The reaction MoF6 → MoF5* + F* at a full inhibitor layer of bis(dimethylamino)dimethylsilane (bound by SiMe2(NMe2)2 + H* → SiC4H12N* + C2H7N; 2.1 per nm²), less one molecule per cell, on amorphous SiO$_{2}$ surface with an OH density of 4.1 nm⁻² (1.45 nm² cell, gas at 10 Pa) was studied in transition-state theory on rev-vdW-DF2//r²SCAN+rVV10 (remark: not checked against measurements; a product has no bond to the surface, and might desorb; its electronic state is in doubt; one patch of a glass that a learned potential made; the product can fall back, so it assumes a further step that takes 1 s; the reference layer relaxed to a lower form; the slab has a lower form; with estimated vibrations), where its log10 of the net turnover frequency in s⁻¹ at 250 °C, neglecting competing reactions equals -13.9, its log10 of the net turnover frequency in s⁻¹ at 400 °C, neglecting competing reactions equals -10.7 and its log10 of the net turnover frequency in s⁻¹ at 550 °C, neglecting competing reactions equals -8.8.